{"compound": "monoclinic Ti4Mo2C3P3", "space_group": "C2/c", "method": "r²SCAN", "remark": "metallic, and in good metals electrons carry most of the heat", "ratio of bulk to shear moduli (K/G)": 1.47, "longitudinal wave velocity [km s⁻¹]": 8.51, "transverse speed of sound [km s⁻¹]": 5.09, "Debye-averaged speed of sound [km s⁻¹]": 5.63, "Debye temperature TD [K]": 722, "glass limit of κ_lat [W m-1 K-1]": 1.9}